Ca12Ga8Al3Si12AsN36 (P1), point defect B_Si
functional: the study of a defect (r2SCAN, against HSE06's band edges)
dopant's formation energy in mid-gap: 0.34 eV

chalcopyrite GaAlAs2 (I-42d), Ge on Al's site
functional: the study of a defect in HSE06 (on r2SCAN's structures)
defect's acceptor level by HSE06, above the valence-band top: 2.04 eV

Zr-Mn-Al compound Zr2Mn3Al9 (Cmcm)
functional: r2SCAN meta-GGA
largest atomic moment: 2.92 μB
magnetisation: 0.00 T
size of the spin polarisation at Fermi level: 0.00 %
lead of parallel spins over the best other order: -70 meV per magnetic atom

Y4C3 (yttrium carbide) (I-43d)
functional: r2SCANh
magnetic moment: 0.00 μB/atom